With r²SCAN+rVV10, we obtain for Zr2Be17 (space group R-3m) a bulk modulus of 131 GPa.
Calculations on Ba4KRbO5 (space group P2/m) with r²SCAN+rVV10 yield a bulk modulus of 37 GPa.
With r²SCAN, we obtain for Zn3Pd4Ca2 (space group Cmce) a bulk modulus of 96 GPa.
Calculations on V4Ba9Sb2O24 (space group P-3m1) with r²SCAN yield a bulk modulus of 77 GPa.